First-principles data

1. wolframite-type nickel molybdate(010) surface, slab: large: the study of adsorption in HSE06 (starting from r2SCAN+rVV10's structures) energy of adsorption of CO from the Heyd–Scuseria–Ernzerhof (HSE06) functional -0.40 eV
2. BiCuBr4 (P4122), (102) surface, slab: large: the study of adsorption in HSE06 (starting from r2SCAN's structures) energy of adsorption of CO from the Heyd–Scuseria–Ernzerhof (HSE06) functional -0.67 eV
3. SiSe2 (Fdd2), (100) surface, slab: large: the study of adsorption in HSE06 (starting from r2SCAN+D4's structures) energy of adsorption of CO from the Heyd–Scuseria–Ernzerhof (HSE06) functional -0.02 eV
4. Ni5OF8(10-2) surface (P-1), slab: large: the study of adsorption in HSE06 (starting from r2SCAN's structures) energy of adsorption of CO from the Heyd–Scuseria–Ernzerhof (HSE06) functional -0.80 eV
5. YBi2CuO4Cl2(001) surface (I-4m2), slab: large: the study of adsorption in HSE06 (starting from r2SCAN's structures) energy of adsorption of CO from the Heyd–Scuseria–Ernzerhof (HSE06) functional -0.82 eV
6. Ag5Al (P-62m), (0001) surface: the study of adsorption in HSE06 (starting from r2SCAN's structures) (remark: on one of two sides that nearly tie) energy of adsorption of CO from the Heyd–Scuseria–Ernzerhof (HSE06) functional -0.15 eV, HSE06 adsorption energy difference E_ads(H) − E_ads(CO) 0.06 eV
7. Zn3CoSe4(010) surface (Pmc21): the study of adsorption in HSE06 (starting from r2SCAN's structures) energy of adsorption of CO from the Heyd–Scuseria–Ernzerhof (HSE06) functional -0.19 eV
8. wurtzite GeSi(10-10) surface (P63mc), slab: large: the study of adsorption in HSE06 (starting from r2SCAN's structures) energy of adsorption of CO from the Heyd–Scuseria–Ernzerhof (HSE06) functional -0.59 eV
9. Li2IrO3 (lithium iridate) (P21/m), (001) surface plane, slab: large: the study of adsorption in HSE06 (starting from r2SCAN's structures) energy of adsorption of CO from the Heyd–Scuseria–Ernzerhof (HSE06) functional -0.82 eV
10. CdZnTe2(110) surface (I-42d): the study of adsorption in HSE06 (starting from r2SCAN+rVV10's structures) energy of adsorption of CO from the Heyd–Scuseria–Ernzerhof (HSE06) functional -0.15 eV
11. Li2ThI6(10-10) surface (P-31m), slab: large: the study of adsorption in HSE06 (starting from r2SCAN+rVV10's structures) energy of adsorption of CO from the Heyd–Scuseria–Ernzerhof (HSE06) functional -0.27 eV
12. 10H-zinc sulfide(11-20) surface: the study of adsorption in HSE06 (starting from r2SCAN's structures) energy of adsorption of CO from the Heyd–Scuseria–Ernzerhof (HSE06) functional -0.27 eV
13. AgBi2O2(PO4) (P21), (10-1) surface plane, slab: large: the study of adsorption in HSE06 (starting from r2SCAN+rVV10's structures) energy of adsorption of CO from the Heyd–Scuseria–Ernzerhof (HSE06) functional -0.75 eV
14. ilmenite-type NiMnO3 (R-3), (0001) surface, slab: large: the study of adsorption in HSE06 (starting from r2SCAN's structures) energy of adsorption of CO from the Heyd–Scuseria–Ernzerhof (HSE06) functional -0.34 eV
15. tapiolite-(Mn) (manganese tantalate), (100) surface plane, slab: large: the study of adsorption in HSE06 (starting from r2SCAN's structures) energy of adsorption of CO from the Heyd–Scuseria–Ernzerhof (HSE06) functional -0.40 eV
16. RhSbSe(100) surface (P213), slab: large: the study of adsorption in HSE06 (starting from r2SCAN+rVV10's structures) energy of adsorption of CO from the Heyd–Scuseria–Ernzerhof (HSE06) functional -1.65 eV